crystal, space group, theory, result
O12V5, "C2, #5", r2SCAN+U, average V vibrational frequency ωav 366 cm^-1; average O vibrational frequency ωav 429 cm^-1
Mg3MnNi2, Fd-3m, r²SCAN, average Mg vibrational frequency ωav 224 cm^-1; average Mn vibrational frequency ωav 204 cm^-1; average Ni vibrational frequency ωav 170 cm^-1
MoFeGe, F-43m, r²SCAN, DOS-weighted average phonon frequency ωav 231 cm^-1; Debye temperature θD from the average phonon frequency 443 K; largest gap in the phonon spectrum 0 cm^-1; zero-point energy 43.0 meV per atom; heat capacity per unit mass at constant volume and 298 K 0.299 J g⁻¹ K⁻¹
HfMnO12S3, "R3c, #161", r2SCAN+U, average Mn vibrational frequency ωav 188 cm^-1; average Hf vibrational frequency ωav 163 cm^-1; average S vibrational frequency ωav 700 cm^-1; average O vibrational frequency ωav 505 cm^-1
F12ORb2Zr3, "R-3m, #166", r²SCAN, average Rb vibrational frequency ωav 83 cm^-1; average Zr vibrational frequency ωav 245 cm^-1; average O vibrational frequency ωav 498 cm^-1; average F vibrational frequency ωav 302 cm^-1
Co3MnO8, "P6_3mc, #186", r2SCAN+U, average Co vibrational frequency ωav 353 cm^-1; average Mn vibrational frequency ωav 318 cm^-1; average O vibrational frequency ωav 508 cm^-1
Sr2TmTaO6, P21/c, r²SCAN, average Sr vibrational frequency ωav 130 cm^-1; average Tm vibrational frequency ωav 151 cm^-1; average Ta vibrational frequency ωav 182 cm^-1; average O vibrational frequency ωav 400 cm^-1
Cu2Mn3O8, "C2/m, #12", r2SCAN+U, average Cu vibrational frequency ωav 194 cm^-1; average Mn vibrational frequency ωav 340 cm^-1; average O vibrational frequency ωav 480 cm^-1